DFT results

compound	symmetry	case	functional	remark	principal ¹⁷⁷Hf hyperfine value (smallest in size) [MHz]	principal ¹⁷⁷Hf hyperfine value (middle in size) [MHz]	principal ¹⁷⁷Hf hyperfine value (largest in size) [MHz]
monoclinic hafnium dioxide	P21/c	C-F pair (C_O–F_O), charge 0, spin 1/2, on the O site with 4 Hf at a mean 2.20 Å and the O site with 3 Hf at a mean 2.08 Å, about C1 symmetry, nucleus: Hf with 5 O at 2.07 to 2.17 Å, 1 F at 2.21 Å and 1 C at 2.23 Å, 2.23 Å from the atom with the most spin	HSE06	this charge is never the stable one; the isotropic part lacks core polarization	83.6	85.3	122